Computed values

rev-vdW-DF2//r2SCAN+rVV10 run on amorphous SiO2 with an OH density of 4.1 nm⁻² and an adsorbed O-Ru(cymene)(chd·H)* left by O-H* + Ru(cymene)(chd), H2 adsorbed, A = 1.45 nm² per cell (remark: not checked against measurements; one patch of a glass that a learned potential made; the precursor's own reaction is doubtful; the slab has a lower form) finished: adsorption energy for molecular (undissociated) adsorption, negative if favorable = -0.13 eV
optB88-vdW//r2SCAN+rVV10 run on bare Cu(111) slab, reaction [C4H7O2]* + HfCp(NMe2)3 → NMe2* + [C4H7O2]Hf(C5H5)(NMe2)2* (HfCp(NMe2)3 = (cyclopentadienyl)tris(dimethylamido)hafnium) at a full inhibitor layer of butanoic acid (bound by nPrCOOH → C4H7O2* + ½ H2; 6.1 per nm²), A = 1.48 nm² per cell (remark: not checked against measurements; a surface atom is drawn up, over an unknown barrier; from a constrained structure, not a true saddle) finished: TS energy relative to separated reactants = 4.95 eV, ETS − EIS, with the adsorbed state as initial state (IS) = 5.70 eV
rev-vdW-DF2//r2SCAN+rVV10 run on bare TiN(100), reaction [C2H5S]* + Mo(CO)6 → [C2H5S]Mo(CO)5* + CO at a full inhibitor layer of ethanethiol (bound by EtSH → C2H5S* + ½ H2; 5.0 per nm²), less one molecule per cell,, 1.78 nm² cell (remark: not checked against measurements; other bonds change too) finished: reaction energy from the separated reactants to the adsorbed products = 0.22 eV, ΔE_rxn (separated reactants → separated products) = -0.20 eV
r2SCAN+rVV10 run on bare Ru(0001), reaction [C7H8N]* + Ru(tmm)(CO)3 → [C7H8N]Ru(tmm)(CO)2* + CO (Ru(tmm)(CO)3 = tricarbonyl(trimethylenemethane)ruthenium) at a full inhibitor layer of p-toluidine (bound by toluidine → C7H8N* + ½ H2; 1.9 per nm²), 1.57 nm² cell (remark: an unconfirmed saddle) finished: reacting Ru-N distance at the transition state = 2.86 Å, reacting Ru-C distance at the transition state = 2.63 Å
r2SCAN+rVV10 run on bare W(110) slab, Mo(CO)6 adsorbed on a full inhibitor layer of aniline (bound by aniline → C6H6N* + ½ H2; 2.7 per nm²), A = 1.48 nm² per cell (remark: not checked against measurements) finished: adsorption energy for molecular (undissociated) adsorption, negative if favorable = -0.63 eV
transition-state theory on HSE06-D3(BJ)//r2SCAN+rVV10 run on amorphous HfO2 surface bearing 6.7 OH groups per nm², reaction O-H* + Hf(NMe2)4 → O-Hf(NMe2)3* + HNMe2 (Hf(NMe2)4 = tetrakis(dimethylamido)hafnium) at a full inhibitor layer of imidazole (bound by imidazole + OH* → C3H3N2* + H2O; 3.3 per nm²), less one molecule per cell,, surface cell area 1.19 nm², p = 10 Pa (remark: not checked against measurements; from a constrained structure, not a true saddle; one patch of a glass that a learned potential made; with estimated vibrations) finished: log10[k(250 °C)/s⁻¹] for the adsorbed precursor state reacting = 7.8